{"compound": "monoclinic GaNi8As2", "space_group": "C2/m, #12", "method": "r²SCAN", "electrons per atom (filled shells, As 4s)": 1.6, "band centre from the Fermi level (filled shells, As 4s) [eV]": -12.64, "electrons per atom (filled shells, As 4p)": 3.8, "band centre from the Fermi level (filled shells, As 4p) [eV]": -5.39}
{"compound": "Pd8Zn2Se", "space_group": "Immm", "method": "r²SCAN", "electrons per atom (filled shells, Pd 4d)": 9.4, "band centre from the Fermi level (filled shells, Pd 4d) [eV]": -2.67, "electrons per atom (filled shells, Zn 3d)": 10, "band centre from the Fermi level (filled shells, Zn 3d) [eV]": -6.97, "electrons per atom (filled shells, Se 4p)": 4.2, "band centre from the Fermi level (filled shells, Se 4p) [eV]": -5.72}
{"compound": "monoclinic PdHgSe2", "space_group": "C2/m, #12", "method": "r2SCAN+rVV10", "electrons per atom (filled shells, Hg 5d)": 9.9, "band centre from the valence band top (filled shells, Hg 5d) [eV]": -6.87, "electrons per atom (filled shells, Pd 4d)": 9.0, "band centre from the valence band top (filled shells, Pd 4d) [eV]": -2.26, "electrons per atom (filled shells, Se 4p)": 4.6, "band centre from the valence band top (filled shells, Se 4p) [eV]": -2.86}
{"compound": "Zr4RhIr", "space_group": "I422", "method": "r²SCAN", "electrons per atom (filled shells, Zr 4d)": 3.0, "band centre from the Fermi level (filled shells, Zr 4d) [eV]": -1.91, "electrons per atom (filled shells, Rh 4d)": 8.3, "band centre from the Fermi level (filled shells, Rh 4d) [eV]": -3.21, "electrons per atom (filled shells, Ir 5d)": 7.9, "band centre from the Fermi level (filled shells, Ir 5d) [eV]": -3.42}